Simulation summary

At the transition-state theory on RPBE//r²SCAN+rVV10 level, the etch step HBr(g) → Br (on 1 Ga) + H (on 1 O) (HBr splitting its H-Br bond, starting over Ga and O) on fluorinated β-Ga2O3(010), with 2.9 terminal F and 8.7 bridging F per nm² (1.37 nm² cell) (remark: not checked against measurements; the surface is metastable, as it has a lower form) shows a log10 of the elementary-step rate per free surface site in s⁻¹ from the gas at p = 1 Torr and T = 250 °C of -2.8 and a log10 of the elementary-step rate per free surface site in s⁻¹ from the gas at p = 1 Torr and T = 600 °C of -0.6.
At the optB88-vdW//rev-vdW-DF2 level, the reaction 1/2 [RuF5]2(g) + 5 Al(CH3)3(g) → Ru(s) + 5 Al(CH3)2F(g) + 5 CH3(g) (remark: this method missed its lab check, putting depositions too far uphill) shows a reaction energy from total electronic energies of -1.79 eV, a Gibbs free energy change at 200 °C for gaseous reactants and products each at 1 bar of -5.41 eV, a Gibbs free energy change at 300 °C for gaseous reactants and products each at 1 bar of -6.08 eV and a Gibbs free energy change at 400 °C for gaseous reactants and products each at 1 bar of -6.73 eV.
At the r²SCAN+rVV10 level, sphalerite-type AlN in which compensating vacancies account for 4.17% of the cation positions and 4.17% of the N positions (stress-free, Al46N46 cell) shows a cell volume per cation of 21.03 Å3.
According to ωB97M-V/SMD//B3LYP-D4, the second intermediate in the aqueous cleavage of the Hf-O bond of Hf(OH)3-OHf(OH)3 (a cluster model of HfO2) by acetic acid (3 further explicit waters, etchant at 1 mol/L, a path on which the metal first binds the new group; at this point: with the bond whole and a new group other than water on the metal) has a Wiberg bond index (WBI) for the Hf-O bond to the departing group of 0.15, an intrinsic atomic orbital partial charge on the central hafnium atom of 1.73 e and a partial charge on the leaving oxygen from intrinsic atomic orbital analysis of -0.69 e.
According to r²SCAN+rVV10, cerium-doped HfO₂, antipolar orthorhombic phase (Pbca), dopant concentration 18.8% of cation sites (stress-free, one quasi-random Hf26Ce6O64 cell) has a cell volume per cation of 34.45 Å3.
At the HSE06-D3//r²SCAN+rVV10 level, Hf(MeCp)2Me(OMe) adsorbed on hydroxylated α-Al2O3(0001), with 15.3 bridging OH per nm² (coverage 0.73 per nm², intact) (remark: not checked against measurements) shows an adsorption energy, defined as E(adsorbate/surface) − E(surface) − E(free adsorbate) of -1.18 eV.
At the rev-vdW-DF2//r²SCAN+rVV10 level, hexafluoroacetylacetone (enol) adsorbed on a-Si₃N₄ surface bearing 4.3 NH₂ groups and 4.3 NH groups per nm² (1.16 nm² cell) (remark: not checked against measurements; one patch of a glass that a learned potential made; the slab has a lower form) shows a molecular adsorption energy (negative if bound) of -0.73 eV.
At the LAK on r²SCAN geometries level, an O atom (bonded to 3 In; 3.29 Å from the defect) at an O vacancy (charge 0; the missing O was bonded to 2 In, 1 Ga and 1 Zn; nearest metals Ga at 2.0 Å, Zn at 2.5 Å, In at 2.6 Å, In at 2.9 Å and Zn at 3.3 Å) in amorphous InGaZnO₄ with a low mass density of 4.75 g cm⁻³ (remark: such values missed their lab check; a learned potential made the glass) shows a C_Q (e²qQ/h) of ¹⁷O of 5.09 MHz.